## reaction between the adsorbates Ti(N(CH$_{3}$)$_{2}$)2Cl$_{2}$ and Al(CH$_{3}$)$_{2}$ that leaves Ti(N(CH$_{3}$)$_{2}$)2Cl and Al(CH$_{3}$)$_{2}$Cl bound to the aluminum-terminated (110) face of Al$_{3}$Ti
rev-vdW-DF2 results
remark: this method puts whole depositions too far uphill; an adsorbate has partly split
reaction energy (each species adsorbed separately): 0.21 eV